Calculated properties

## SrReF6 (Fm-3m)
DFT-PBEsol results
remark: doubtful
hole mass (harmonic mean over directions): 7.646 m_e